First-principles data

MgLaNi2P2 (P-3m1) / r2SCAN+rVV10 / DOS near EF (about ±0.2 eV): 0.467 states/eV per atom
HgCu2Bi (No. 59) / HSE06 hybrid DFT / DOS near EF (about ±0.2 eV): 0.271 states/eV per atom